First-principles data

gallium nitride; GW (G0W0 from PBE); calculated band gap: 2.93 eV [measured: band gap = 3.4 eV (bulk)]
NbTaN2 in Pmm2; DFT (LDA); calculated band gap: 0.00 eV
ordered Ge1.5Si1.5N4 in #146, uniaxial [0001] strain of +1.5%; PBE0@PBE; calculated band gap: 4.88 eV
Cd1 Mg1 O6 Zn4 in #8, uniaxial [010] strain of -1.6%; mBJ; calculated band gap: 2.50 eV
ordered CsCuBr2.5I0.5 in #42; DFT (PBE) (remark: doubtful: the gap is so narrow that the bands may be crossed or inverted); calculated band gap: 0.13 eV
rock-salt HgS in Fm-3m; HSEsol; calculated band gap: 0.00 eV [measured: HgS (P3121): band gap = 2.1 eV (red form)]
In2 Ni1 in #164; LAK; calculated band gap: 0.00 eV
h-BN in P63/mmc; HSEsol; calculated band gap: 4.78 eV [measured: band gap = 6.0 eV (hexagonal)]
Al1 C4 Si1 Ti6 in #187, under biaxial strain of +1% in the (0001) plane; DFT (PBEsol); calculated band gap: 0.00 eV
Hf3TiSe8 in Cmmm; DFT (PBEsol); calculated band gap: 0.00 eV
C1 O4 Si1 in #164; DFT (PBEsol); calculated band gap: 1.98 eV
Cu1 Ta2 in #123; r2SCAN+rVV10; calculated band gap: 0.00 eV
indium monosulfide in #194, P63/mmc starting geometry; DFT (LDA); calculated band gap: 0.55 eV [measured: InS (orthorhombic, Pnnm): band gap = 2.07 eV (4.2 K)]
Al2 B1 Ga3 N6 in #156; vdW-DF-C09; calculated band gap: 2.70 eV
rock-salt lead telluride; GW (G0W0 from PBE); calculated band gap: 1.13 eV [measured: band gap = 0.3 eV (298 K)]
ordered Rb0.5K0.5Cl in #123, uniaxial [100] strain of +1.5%; PW91; calculated band gap: 4.97 eV
Ca1 Cl2 H2 K2 in #123; HSE06@PBE; calculated band gap: 4.81 eV
Cd1 O2 Sn1 in #99, P = 3 GPa; HSE06@PBE (remark: doubtful: the step to a band edge, which was taken from another method's bands, may not hold here); calculated band gap: 0.86 eV
Hf2 Nb1 O8 Zr1 in #38, [001]–[010] shear strain: +4.5%; DFT (PBEsol); calculated band gap: 0.00 eV
Li4PCl in R-3m, +2% biaxial strain in the (0001) plane, other dimensions held; DFT (PBEsol); calculated band gap: 0.65 eV
N2 Ta1 Ti1 in #156, under biaxial strain of +0.8% in the (0001) plane; rSCAN; calculated band gap: 0.00 eV
ordered WSe1.25Te0.75 in #8; r2SCAN+rVV10; calculated band gap: 0.87 eV
Cd1 Cs2 O6 Se2 in #166, under biaxial strain of +1.5% in the (10-10) plane; HSE06@PBE; calculated band gap: 5.57 eV
Ge2ZrTiO6 in I4mm, at 10 GPa; hybrid DFT (HSE06); calculated band gap: 2.34 eV